First-principles data

MnTiSe₄ [No. 164] by DFT (r2SCAN) => density 5.07 g/cm³, energy above competing phases -1 meV/atom, cohesive energy 3.99 eV/atom, states at Fermi level 0.15 per eV per atom
CsPrS₂ [No. 166] by DFT (r2SCAN) => energy of formation -2.10 eV per atom
Ca3MgSe4 [Cmmm] by r2SCAN+rVV10 => net moment 0.00 μB per atom
FeF3 [Fd-3m] by r2SCAN+U => net moment 0.00 μB per atom
Sn₃Sb₄ [No. 166] by r2SCAN+rVV10 => bulk modulus 45 GPa
Lu₃CO₂(131) slab [No. 15] by DFT (r2SCAN) => surface energy 1.29 J/m²
Cs₂RuO₄ [No. 62] by hybrid DFT (HSE06) => calculated band gap 2.68 eV
anti-Ruddlesden-Popper Sr₄Sb₂O [No. 139] by r2SCAN+rVV10 => electrons' distance to the next band at their edge 0.52 eV, holes' least distance to the next band, among the states near their edge 0.00 eV, hole mass in the lightest direction 0.37 mₑ, hole mass in the heaviest direction 1.60 mₑ, distance from the holes' edge to the other spin's 0.00 eV, holes' distance to the next band at their edge 0.00 eV
Nb₆MoRu(314) slab [No. 139] by r2SCAN+rVV10 => work function 3.85 eV
Al₂WO₆ [No. 136] by DFT (r2SCAN) => lattice thermal conductivity in its best direction at 300 K by the Boltzmann equation in r2SCAN 14.56 W/(m K)
Mg₃Au₂In [No. 26] by DFT (r2SCAN) => density 8.22 g/cm³, energy above competing phases 32 meV/atom, cohesive energy 2.85 eV/atom, states at Fermi level 0.27 per eV per atom
YRu₂Ge₂ [No. 139] by DFT (r2SCAN) => bulk modulus 147 GPa